Calculated properties

RhAl$_6$Ge$_2$ [P-62m] by PET-OMat-S (machine-learned potential) => volume 16.8 Å³/atom